Simulation summary

Q: What does transition-state theory on rev-vdW-DF2//r2SCAN+rVV10 give for the reaction O-H* + O-Hf(NEtMe)3* → (O)2Hf(NEtMe)2* + HNEtMe (later ligand exchange; following O-H* + Hf(NEtMe)4 → O-Hf(NEtMe)3* + HNEtMe; the grafted Hf is bonded to two O and one OH of the surface) on hydroxylated monoclinic ZrO2(001), with 7.5 bridging OH per nm² (1.07 nm² cell) (remark: r2SCAN+rVV10 missed its lab check on barriers)?
A: The log10 of the rate constant of crossing the barrier in s⁻¹ (100 °C) is 9.0, the log10 of the rate constant of crossing the barrier in s⁻¹ (200 °C) is 9.8, the log10 of the rate constant of crossing the barrier in s⁻¹ (300 °C) is 10.3 and the log10 of the rate constant of crossing the barrier in s⁻¹ (400 °C) is 10.7.

Task: estimate the r2SCAN on rescaled PBEsol geometries result for CoAl (Pm-3m).
Answer: bulk density of states at the Fermi level 0.299 states/(eV atom)

Task: estimate the r2SCAN-D4//ωB97X-D3(BJ) result for the gas-phase dissociative ionization e⁻ + iPrCpH → C7H9⁺ (SMILES C[CH]C1=CC=CC1) + CH3 + 2 e⁻ (parent molecule: 1-isopropylcyclopentadiene).
Answer: thermochemical threshold energy at 0 K 9.01 eV

Task: estimate the LC-ωPBE-D3(BJ)/SMD//B3LYP-D4 result for the Si-O bond-breaking step in the wet etch of Si(OSiH3)2(CH3)-OSiH3 (low-k organosilicate glass cluster model) by aqueous F⁻ with NH4⁺ (1 M pre-complexed etchant, +3 explicit H2O, associative route) (remark: this method missed its lab check).
Answer: Gibbs energy of the reactant complex relative to the separated reactants (25 °C) 34.2 kJ/mol, Gibbs energy of the first transition state relative to the separated reactants (Si-F forms, 25 °C) 62.7 kJ/mol, Gibbs energy of the intermediate relative to the separated reactants (adduct, 25 °C) 55.3 kJ/mol, Gibbs energy of the second transition state relative to the separated reactants (Si-O breaks, 25 °C) 81.8 kJ/mol and Gibbs energy of the product complex relative to the separated reactants (25 °C) 62.4 kJ/mol

Task: estimate the r2SCAN result for S incorporated on the As sublattice (SAs) in B3 AlAs.
Answer: Bader charge of the S atom (defect charge +1) -1.66 e

Task: estimate the r2SCAN (VASP) result for the Zr-on-Si substitutional defect at the (0001)-plane I3 (T2) SF in Si (P6_3/mmc) (charge state 0, relative to its bulk site) (remark: not checked against measurements).
Answer: site energy (1.2 Å from the fault's middle, in hexagonal stacking) 0.527 eV, site energy (2.0 Å from the fault's middle, in cubic stacking) -0.017 eV, site energy (4.3 Å from the fault's middle, in cubic stacking) -0.011 eV, site energy (5.1 Å from the fault's middle, in hexagonal stacking) 0.515 eV and site energy (13.8 Å from the fault's middle, in hexagonal stacking) 0.001 eV

Q: What does r2SCAN-D4//ωB97X-D3(BJ) give for the polar dissociation of an isolated IF5 molecule to IF4⁺ and F⁻ by electron impact (remark: not checked against measurements)?
A: The thermochemical threshold energy at 0 K is 10.24 eV.

Q: What does ωB97M-V//ωB97X-D3(BJ) give for the gas-phase ion-pair formation e⁻ + Rh(OMe) → Rh⁺ + OCH3⁻ + e⁻ (remark: not checked against measurements; an atom's spin-orbit lowering may be too small)?
A: The thermochemical threshold energy at 0 K is 8.32 eV.

Q: What does r2SCAN-D4//ωB97X-D3(BJ) give for the gas-phase dissociative electron attachment e⁻ + WO2(OH)(OtBu) → WO(OH)(OtBu)⁻ + O (remark: not checked against measurements)?
A: The thermochemical threshold energy at 0 K is 6.71 eV.

Task: estimate the rev-vdW-DF2 result for the reaction Cu(Me-amd)* → Cu(CH3NC(CH3)NCH2)* + H* on Cu(111) (Me-amd: N,N'-dimethylacetamidinate).
Answer: C-H distance in the transition state (breaking bond) 1.79 Å, magnitude of the transition state's imaginary frequency (rigid slab) 781 cm-1, net Bader charge on the adsorbate in the transition state -0.20 e and zero-point correction to the forward barrier -0.21 eV

Q: What does LAK on r2SCAN geometries give for GaN (P63mc) with Ge on 2.08% of the N sites (9.2×10²⁰ cm⁻³) (periodic array of neutral dopants, at the undoped r2SCAN lattice, no spin-orbit coupling) (remark: not checked against measurements; the valence band edge is ill-defined)?
A: The theoretical mean energy of the lowest minority-spin impurity band in the gap (above the valence band edge) is 0.82 eV, the theoretical bottom of the lowest minority-spin impurity band in the gap (above the valence band edge) is 0.79 eV, the theoretical top of the lowest minority-spin impurity band in the gap (above the valence band edge) is 0.84 eV, the filling of the lowest minority-spin impurity band in the gap is 100 %, the share on Ge of the lowest minority-spin impurity band in the gap is 29 % and the share on Ge's neighbors of the lowest minority-spin impurity band in the gap is 24 %.

Task: estimate the r2SCAN result for the interstitial-type Frank partial dislocation in BP (F-43m) (b = 1/3⟨111⟩, line direction ⟨110⟩, stacking fault on (111), lowest-energy core structure found, dislocation dipole array with core separation 16 Å) (remark: not checked against measurements; the cell has little or no gap, so it may not be converged).
Answer: shortest B-P bond (at the B core) 1.85 Å, longest B-P bond (at the B core) 2.22 Å, shortest B-B bond (at the B core) 1.63 Å and longest B-B bond (at the B core) 2.03 Å